Calculated properties

an isolated pair of neutral Ag and I atoms, lowest electronic state found, the interaction energy over the bare nuclei's repulsion
functional: scalar-relativistic r2SCAN
remark: not checked against measurements
screening function at r = 2.4 Å: -0.000172

an isolated pair of neutral Sc and Pd atoms, lowest electronic state found, the interaction energy over the bare nuclei's repulsion
functional: scalar-relativistic r2SCAN
remark: not checked against measurements
screening function at r = 1.2 Å: 0.00356
screening function at r = 1.3 Å: 0.00227
screening function at r = 1.4 Å: 0.00135
screening function at r = 1.5 Å: 0.000709
screening function at r = 1.6 Å: 0.000271
screening function at r = 1.8 Å: -0.000222

isolated neutral Ti–Ta atom pair, screened-to-unscreened ratio of the internuclear potential, for the lowest state found
functional: scalar-relativistic r2SCAN
remark: not checked against measurements
screening function at r = 0.3 Å: 0.117
screening function at r = 0.35 Å: 0.0909
screening function at r = 0.4 Å: 0.0708
screening function at r = 0.45 Å: 0.0555
screening function at r = 0.5 Å: 0.0440
screening function at r = 0.6 Å: 0.0287

isolated neutral B–K atom pair, screened-to-unscreened ratio of the internuclear potential, for the lowest state found
functional: scalar-relativistic r2SCAN
remark: not checked against measurements
screening function at r = 0.7 Å: 0.0591
screening function at r = 0.8 Å: 0.0424
screening function at r = 0.9 Å: 0.0297
screening function at r = 1 Å: 0.0208
screening function at r = 1.1 Å: 0.0147
screening function at r = 1.2 Å: 0.0106

isolated neutral Rb–Te atom pair, screened-to-unscreened ratio of the internuclear potential, for the lowest state found
functional: scalar-relativistic r2SCAN
remark: not checked against measurements
screening function at r = 1.3 Å: 0.00376
screening function at r = 1.4 Å: 0.00281
screening function at r = 1.5 Å: 0.00210
screening function at r = 1.6 Å: 0.00156
screening function at r = 1.8 Å: 0.000859
screening function at r = 2 Å: 0.000432

isolated neutral Ta–Ir atom pair, screened-to-unscreened ratio of the internuclear potential, for the lowest state found
functional: scalar-relativistic r2SCAN
remark: not checked against measurements; lacks spin-orbit coupling, which matters here
screening function at r = 1.8 Å: -6.51e-05
screening function at r = 2 Å: -0.000141

isolated neutral Ti–Cd atom pair, screened-to-unscreened ratio of the internuclear potential, for the lowest state found
functional: scalar-relativistic r2SCAN
remark: not checked against measurements; the basis may hold a barely bound electron too tightly
screening function at r = 0.25 Å: 0.178

an isolated pair of neutral Cr atoms, lowest electronic state found, the interaction energy over the bare nuclei's repulsion
functional: scalar-relativistic r2SCAN
remark: not checked against measurements
screening function at r = 0.5 Å: 0.0632
screening function at r = 0.6 Å: 0.0381
screening function at r = 0.7 Å: 0.0232
screening function at r = 0.8 Å: 0.0145
screening function at r = 0.9 Å: 0.00918
screening function at r = 1 Å: 0.00571

an isolated pair of neutral Ar and Cu atoms, lowest electronic state found, the interaction energy over the bare nuclei's repulsion
functional: scalar-relativistic r2SCAN
remark: not checked against measurements
screening function at r = 0.5 Å: 0.0668
screening function at r = 0.6 Å: 0.0434
screening function at r = 0.7 Å: 0.0279
screening function at r = 0.8 Å: 0.0186
screening function at r = 0.9 Å: 0.0130
screening function at r = 1 Å: 0.00922

an isolated pair of neutral B and Sb atoms, lowest electronic state found, the interaction energy over the bare nuclei's repulsion
functional: scalar-relativistic r2SCAN
remark: not checked against measurements
screening function at r = 0.4 Å: 0.111
screening function at r = 0.45 Å: 0.0924
screening function at r = 0.5 Å: 0.0772
screening function at r = 0.6 Å: 0.0533
screening function at r = 0.7 Å: 0.0366
screening function at r = 0.8 Å: 0.0255

an isolated pair of neutral Be and Y atoms, lowest electronic state found, the interaction energy over the bare nuclei's repulsion
functional: scalar-relativistic r2SCAN
remark: not checked against measurements
screening function at r = 0.8 Å: 0.0326
screening function at r = 0.9 Å: 0.0239
screening function at r = 1 Å: 0.0172
screening function at r = 1.1 Å: 0.0123
screening function at r = 1.2 Å: 0.00888
screening function at r = 1.3 Å: 0.00651

isolated neutral Cr–Ru atom pair, screened-to-unscreened ratio of the internuclear potential, for the lowest state found
functional: scalar-relativistic r2SCAN
remark: not checked against measurements
screening function at r = 2 Å: -0.000218

isolated neutral Be–Sc atom pair, screened-to-unscreened ratio of the internuclear potential, for the lowest state found
functional: scalar-relativistic r2SCAN
remark: not checked against measurements
screening function at r = 1.3 Å: 0.00743
screening function at r = 1.4 Å: 0.00576
screening function at r = 1.5 Å: 0.00446
screening function at r = 1.6 Å: 0.00337
screening function at r = 1.8 Å: 0.00149
screening function at r = 2 Å: -0.000261

isolated neutral La–Tl atom pair, screened-to-unscreened ratio of the internuclear potential, for the lowest state found
functional: scalar-relativistic r2SCAN
remark: not checked against measurements; r2SCAN's free La atom has a configuration that isn't the lowest in CCSD(T); lacks spin-orbit coupling, which matters here
screening function at r = 2 Å: 0.000217
screening function at r = 2.2 Å: 9.18e-05
screening function at r = 2.4 Å: 1.79e-05
screening function at r = 2.6 Å: -3.06e-05
screening function at r = 2.8 Å: -5.81e-05

isolated neutral Ag–Os atom pair, screened-to-unscreened ratio of the internuclear potential, for the lowest state found
functional: scalar-relativistic r2SCAN
remark: not checked against measurements
screening function at r = 0.9 Å: 0.00740
screening function at r = 1 Å: 0.00502

an isolated pair of neutral V and I atoms, lowest electronic state found, the interaction energy over the bare nuclei's repulsion
functional: scalar-relativistic r2SCAN
remark: not checked against measurements; r2SCAN's free V atom has a configuration that isn't the lowest in CCSD(T)
screening function at r = 1 Å: 0.0101
screening function at r = 1.1 Å: 0.00730
screening function at r = 1.2 Å: 0.00527
screening function at r = 1.3 Å: 0.00381
screening function at r = 1.4 Å: 0.00275
screening function at r = 1.5 Å: 0.00193